First-principles data

* orthorhombic HgCd3O4 (Pmn21, No. 31): HSEsol volume per atom 16.1 Å³/atom
* monoclinic Ti2Si2O7 (C2/m, No. 12): r2SCAN meta-GGA density ρ 3.61 g cm⁻³, formation energy with respect to competing phases 39 meV per atom, atomization energy per atom 6.56 eV/atom
* tetragonal YZrSn (P4/nmm, No. 129): RPA on RPBE's orbitals, for PBEsol's lowest face RPA surface energy 0.91 J/m^2
* monoclinic Ca2TaMoO6(101) (P21/m, No. 11): r2SCAN meta-GGA (remark: may be polar) surface energy 1.49 J/m^2
* YMn2GeC (Cmcm): r2SCAN meta-GGA volume per atom 15.0 Å³/atom
* tetragonal FeCo8 (I4/mmm, No. 139): r2SCAN meta-GGA volume per atom 10.9 Å³/atom
* Ti3RhC2 (P63/mmc), (0001) surface: r2SCAN meta-GGA surface energy 2.25 J/m^2
* CuSi (Immm): GGA-PBEsol bulk modulus B 130 GPa